DFT results

Tl3OsBr2Cl6 (C2/m) was studied in r²SCAN+rVV10, where its electron effective mass along the b axis equals 2.1 m_e, its CB effective mass m_e* at 4° from the a* direction equals 5.4 m_e and its conduction-band effective mass at 4° from the c axis equals 10 m_e.

ε-NbN (P63/mmc) was studied in r2SCAN meta-GGA, where its CIELAB lightness equals 89, its CIE a* equals 0.00, its b* coordinate in CIELAB colour space equals 4 and its chroma in the CIE L*a*b* colour space equals 4.